DFT-HSE06 run on Ba3In2O6 in I4/mmm finished: magnetization M = 0.00 μB per atom
DFT-r2SCAN run on Al₂Ir₄SrSi₂ in P4/mmm, no. 123 finished: magnetization M = 0.00 μB per atom
DFT-r2SCAN run on Zr24Sn7TeO64 in P-43m finished: magnetization M = 0.00 μB per atom
r2SCAN+rVV10 run on CaCuP in P63/mmc finished: magnetization M = 0.00 μB per atom
DFT-r2SCAN run on Pt₃Ni₄Co₂ in C2/m, no. 12 finished: magnetization M = 0.93 μB per atom
DFT-r2SCAN run on Y₃BiC₆N₁₂ in R3, no. 146 finished: magnetization M = 0.00 μB per atom
r2SCAN+rVV10 run on Ta₂TiS₉ in P2₁/m, no. 11 finished: magnetization M = 0.00 μB per atom
r2SCAN+U run on Ni4Ta7VO24 in P1 finished: magnetization M = 0.00 μB per atom
DFT-r2SCAN run on Sm5ZrN6 in P63/mmc (remark: 4f moments left out; the magnetic order is undecided) finished: magnetization M = 0.04 μB per atom
DFT-r2SCAN run on VCuS₃ in Pnma, no. 62 finished: magnetization M = 0.00 μB per atom
DFT-r2SCAN run on CrNb₃₁Ge₁₅B in Cm, no. 8 finished: magnetization M = 0.00 μB per atom
r2SCAN+rVV10 run on BaRh4Al4 in P4/nmm finished: magnetization M = 0.00 μB per atom
r2SCAN+rVV10 run on CuYCaBaTeSe₃ in Cmc2₁, no. 36 finished: magnetization M = 0.00 μB per atom
DFT-r2SCAN run on Ag₃₅Sr in P6̄m2, no. 187 finished: magnetization M = 0.00 μB per atom
optB88-vdW run on 2H-niobium(IV) selenide in P6₃/mmc, no. 194 finished: magnetization M = 0.00 μB per atom
r2SCAN+rVV10 run on Ag₂Li₇As₃ in P6₃cm, no. 185 finished: magnetization M = 0.00 μB per atom